orthorhombic Pd2Ca3AsP2 (space group #63), (010) surface plane by RPBE → RPBE adsorption energy of CO -0.53 eV